Calculated properties

r2SCAN+rVV10 run on FeVTe3 [P21/m] finished: dNN(Fe–Te) = 2.50 angstrom, dNN(V–Te) = 2.71 angstrom
r²SCAN run on tetragonal YRuRhB2 [I-4m2, tetragonal] finished: dNN(Rh–B) = 2.12 angstrom, dNN(Ru–B) = 2.12 angstrom, dNN(Y–Ru) = 3.05 angstrom
r2SCAN+U run on MgMn3(P2O7)2 [P21/c] finished: dNN(P–O) = 1.50 angstrom, dNN(Mn–O) = 2.09 angstrom, dNN(Mg–O) = 2.12 angstrom
r²SCAN run on monoclinic Y6NiPd2 [P21/c, monoclinic] finished: dNN(Y–Ni) = 2.65 angstrom, dNN(Y–Pd) = 2.85 angstrom
r²SCAN run on BaNp2F11 [Ibam] finished: dNN(Np–F) = 2.11 angstrom, dNN(Ba–F) = 2.67 angstrom
r2SCAN+rVV10 run on orthorhombic Rb2Cu2ZrTe4 [C222, orthorhombic] finished: dNN(Cu–Te) = 2.66 angstrom, dNN(Zr–Te) = 2.73 angstrom, dNN(Rb–Te) = 3.73 angstrom
r2SCAN+rVV10 run on rhombohedral GeVTe3 [R-3, rhombohedral] finished: shortest Ge–Ge bond length = 2.39 angstrom, dNN(Ge–Te) = 2.58 angstrom, dNN(V–Te) = 2.80 angstrom
r2SCAN+rVV10 run on monoclinic Cs2LaInBr6 [P21/c, monoclinic] finished: dNN(La–Br) = 2.93 angstrom, dNN(In–Br) = 3.18 angstrom, dNN(Cs–Br) = 3.60 angstrom
r²SCAN run on hexagonal Ca3InN3 [P63/m, hexagonal] finished: dNN(In–N) = 2.10 angstrom, dNN(Ca–N) = 2.40 angstrom
r²SCAN run on trigonal Sr3Al2MoO9 [P-3m1, trigonal] finished: dNN(Al–O) = 1.85 angstrom, dNN(Mo–O) = 1.92 angstrom, dNN(Sr–O) = 2.63 angstrom
r²SCAN run on monoclinic Zn3GaAl [C2/m, monoclinic] finished: shortest Zn–Zn bond length = 2.56 angstrom, dNN(Zn–Al) = 2.62 angstrom, shortest Ga–Ga bond length = 2.63 angstrom
r²SCAN run on Y12Ru6In [Im-3] finished: shortest Ru–Ru bond length = 2.41 angstrom, dNN(Y–Ru) = 2.70 angstrom, dNN(Y–In) = 3.51 angstrom